LiF(100), ligand transfer F* + SiBr(CH3)3 → Br* + SiF(CH3)3, which hands Br to a top Li atom (originally bonded to 5 F), 1.18 nm² cell; r2SCAN+rVV10; interatomic Br-Li distance in the activated complex (bond made by the reaction) 2.49 Å; interatomic Si-F distance in the activated complex (bond made by the reaction) 1.90 Å; interatomic Si-Br distance in the activated complex (bond cleaved by the reaction) 2.57 Å; interatomic F-Li distance in the activated complex (bond cleaved by the reaction) 2.43 Å; lower-bound estimate of the imaginary harmonic frequency at the transition state 100 cm^-1